DFT results

orthorhombic Ca2ZrTiO6 [Pmm2] / MACE-MPA-0 (machine-learned potential) (remark: without LO-TO splitting) / highest phonon wavenumber at q = 0 (without LO–TO splitting) 731 cm^-1
hexagonal boron antimonide [P-6m2] / LDA (remark: without LO-TO splitting) / highest phonon wavenumber at q = 0 (without LO–TO splitting) 734 cm^-1